Simulation summary

| Formula | Symmetry | Method | Result |
|---|---|---|---|
| SrCaCuTe3 | Cmcm, #63 | r2SCAN+rVV10 | interband ε2 (0.5 eV) 17; interband ε2 (0.75 eV) 17; interband ε2 (1 eV) 10; interband ε2 (1.25 eV) 3.5; interband ε2 (1.5 eV) 1.9; interband ε2 (2 eV) 0.51 |
| SrLa4Pt4 | I4/m, #87 | r2SCAN meta-GGA | interband ε2 (0.5 eV) 51; interband ε2 (0.75 eV) 30; interband ε2 (1 eV) 24; interband ε2 (1.25 eV) 28; interband ε2 (1.5 eV) 28; interband ε2 (2 eV) 9.5 |
| Nb2MoCu | P4/mmm, #123 | r2SCAN meta-GGA | interband ε2 (0.5 eV) 60; interband ε2 (0.75 eV) 59; interband ε2 (1 eV) 45; interband ε2 (1.25 eV) 31; interband ε2 (1.5 eV) 37; interband ε2 (2 eV) 25 |
| Ca2LaRh2 | Immm | r2SCAN meta-GGA | interband ε2 (0.5 eV) 41; interband ε2 (0.75 eV) 31; interband ε2 (1 eV) 22; interband ε2 (1.25 eV) 20; interband ε2 (1.5 eV) 19; interband ε2 (2 eV) 19 |
| BaNiGe | Pnma, #62 | r2SCAN meta-GGA | interband ε2 (0.5 eV) 51; interband ε2 (0.75 eV) 46; interband ε2 (1 eV) 28; interband ε2 (1.25 eV) 15; interband ε2 (1.5 eV) 12; interband ε2 (2 eV) 9.5 |
| YNi4Ga8 | I4/mmm | r2SCAN meta-GGA | interband ε2 (3 eV) 16; interband ε2 (5 eV) 13 |
| SrAu2Al | Pnma, #62 | r2SCAN meta-GGA | interband ε2 (0.5 eV) 80; interband ε2 (0.75 eV) 55; interband ε2 (1 eV) 39; interband ε2 (1.25 eV) 31; interband ε2 (1.5 eV) 20; interband ε2 (2 eV) 15 |
| CaYNi2P2 | P-3m1, #164 | r2SCAN meta-GGA | interband ε2 (0.5 eV) 25; interband ε2 (0.75 eV) 51; interband ε2 (1 eV) 20; interband ε2 (1.25 eV) 12; interband ε2 (1.5 eV) 8.5; interband ε2 (2 eV) 9.9 |
| Mg2HfZn6 | Immm, #71 | r2SCAN meta-GGA | interband ε2 (3 eV) 15; interband ε2 (5 eV) 4.8 |
| Sr2PdZn | R3m, #160 | r2SCAN+rVV10 | interband ε2 (0.5 eV) 56; interband ε2 (0.75 eV) 36; interband ε2 (1 eV) 18; interband ε2 (1.25 eV) 12; interband ε2 (1.5 eV) 15; interband ε2 (2 eV) 5.7 |
| Sc2RuGeSi | C2/m, #12 | r2SCAN meta-GGA | interband ε2 (3 eV) 15; interband ε2 (5 eV) 9.0 |
| Ba2Rh2Cu | Immm, #71 | r2SCAN meta-GGA | interband ε2 (0.5 eV) 28; interband ε2 (0.75 eV) 23; interband ε2 (1 eV) 19; interband ε2 (1.25 eV) 23; interband ε2 (1.5 eV) 19; interband ε2 (2 eV) 17 |